Computed values

We ran PET-OMAD-S (machine-learned potential) on Y$_3$Ag$_2$ (Cmmm, No. 65) and found that its bulk modulus K is 59 GPa.

We ran DFT (PBEsol) on Zr2NiSi2 (Immm) and found that its bulk modulus K is 166 GPa.